Calculated properties

orthorhombic Na₄PdAu₃Pb₄ (C222) was studied in PET-OMat-S (machine-learned potential), where its K_0 equals 42 GPa.

As measured, undoped LiNbO3 (trigonal, R3c) has a band gap of 4.2 eV (single crystal). Within r2SCAN meta-GGA, neutral interstitial oxygen (Oᵢ) in rhombohedral LiNbO₃ (R3c) (40-atom cell) is found to have a calculated widest DOS gap near the Fermi level E_F of 3.308 eV and a calculated E_LUMO − E_HOMO of 3.308 eV.

hexagonal Cs₃CuO (P6₃/mmc) was studied in DFT (PBEsol), where its calculated VBM–CBM gap equals 1.53 eV.

orthorhombic W₂MoSi₆(001) surface (C222) (6.6 Å film) was studied in HSE06 hybrid DFT, where its work function Φ equals 4.42 eV.